[harmonic transition-state theory on r²SCAN+rVV10//rev-vdW-DF2] the reaction SiHF* → SiF* + H* on Ir(100) (remark: the same calculation in rev-vdW-DF2 missed its lab check on barriers; the saddle is mainly another motion than the bond's breaking): lg(k_fwd/s⁻¹) at 200 °C = 12.4, lg(k_fwd/s⁻¹) at 300 °C = 12.4, lg(k_fwd/s⁻¹) at 400 °C = 12.4, log10(k_rev/s⁻¹) at 300 °C, per site at unit coverages = -3.8